DFT results

gaseous IrF3(OH), name: trifluoro(hydroxo)iridium by ωB97M-V//ωB97X-D3(BJ) (remark: not checked against measurements; includes a large, rough spin-orbit shift; spin-contaminated) -> ionisation energy (vertical) 11.56 eV
gaseous MoMe(CO)2, name: dicarbonyl(methyl)molybdenum by B2GP-PLYP-D3(BJ)//ωB97X-D3(BJ) (remark: not checked against measurements) -> ionisation energy (vertical) 7.62 eV, adiabatic ionization energy 7.34 eV, EA_v 1.50 eV
gaseous RhBr, name: rhodium monobromide by ωB97M-V//ωB97X-D3(BJ) (remark: not checked against measurements; includes a large, rough spin-orbit shift) -> ionisation energy (vertical) 8.80 eV, adiabatic ionization energy 8.78 eV
gaseous SiH3(SH), name: (sulfanyl)silane by CCSD(T)//ωB97X-D3(BJ) (remark: not checked against measurements) -> ionisation energy (vertical) 10.01 eV, adiabatic ionization energy 9.71 eV
gaseous BHEt, name: ethylhydridoboron by PBE0-D3(BJ)//ωB97X-D3(BJ) (remark: not checked against measurements) -> ionisation energy (vertical) 7.96 eV
gaseous MoOCl(OEt), name: chloro(ethoxo)oxomolybdenum by CCSD(T)//ωB97X-D3(BJ) (remark: not checked against measurements) -> ionisation energy (vertical) 8.33 eV, adiabatic ionization energy 8.01 eV, EA_v 1.39 eV, adiabatic electron affinity 1.57 eV, E(neutral) − E(anion) at the anion's equilibrium geometry 1.68 eV
gaseous SbHBr2, name: dibromohydridoantimony by r²SCAN-D4//ωB97X-D3(BJ) (remark: not checked against measurements) -> ionisation energy (vertical) 9.45 eV, IP_ad (cation rearranges during geometry optimization) 8.99 eV, EA_v 0.60 eV, adiabatic electron affinity 2.05 eV, E(neutral) − E(anion) at the anion's equilibrium geometry 3.47 eV
gaseous CoCl2(py), name: dichloro(pyridine)cobalt by r²SCAN-D4//ωB97X-D3(BJ) (remark: not checked against measurements) -> ionisation energy (vertical) 8.43 eV, adiabatic ionization energy 8.07 eV, EA_v 1.72 eV, adiabatic electron affinity 1.71 eV, E(neutral) − E(anion) at the anion's equilibrium geometry 1.91 eV